Simulation summary

- tetragonal FeMo2O4 (iron molybdenum oxide) in No. 141: r2SCAN+U calculated density 6.07 g/cm³, signed distance to the hull of all other phases (positive above) -12 meV/atom
- (Se4S2)(Se6)2 in P-1: r2SCAN+rVV10 lattice contribution to the thermal conductivity along a at 300 K (Boltzmann transport, r2SCAN functional) 1.01 W/(m K), phonon thermal conductivity along b at 300 K from r²SCAN Boltzmann transport calculations 1.03 W/(m K), phonon thermal conductivity along the c axis at 300 K from r2SCAN Boltzmann transport calculations 0.41 W/(m K), phonon mean free path at 50% cumulative lattice thermal conductivity at 300 K (BTE, r2SCAN) 10.8 nm, directionally averaged lattice thermal conductivity κl at 300 K for a monoisotopic composition (Peierls–Boltzmann equation, r2SCAN) 0.83 W/(m K), τ_4ph⁻¹/τ_tot⁻¹ for heat-carrying modes (r2SCAN-BTE, T = 300 K) 7.6 %
- tetragonal AsIn2Se in No. 123: DFT (r2SCAN) modulus of rigidity 38 GPa, Young modulus 97 GPa
- HfTi2TaN4 in I4/mmm: DFT (r2SCAN) logarithmic average phonon frequency ω_log in r2SCAN 16.2 meV, London magnetic penetration depth of the defect-free crystal 39 nm, ξ_clean (r²SCAN) 14 nm, spread of SC gap Δ(k) over the FS, r2SCAN 37 %, r2SCAN product λ⟨ω²⟩ of EPC constant and mean square phonon frequency 1217 meV²